Computed values

## monoclinic SnPt2Se6 (#12)
rVV10 results
cell volume per atom: 24.4 Å³ per atom

## gamma-GaSe (#160), +1% strain applied along the [1-100] axis
rVV10 results
strain energy: 0.604 meV/atom
uniaxial stress (+ tensile, − compressive): 0.755 GPa

## orthorhombic Ga3AlSbAs3 (#38)
MACE-MPA-0 (machine-learned potential) results
cell volume per atom: 25.1 Å³ per atom

## orthorhombic YSc2InN4 (#65), (001) in-plane biaxial strain of +1%
WC results
cell volume per atom: 12.5 Å³ per atom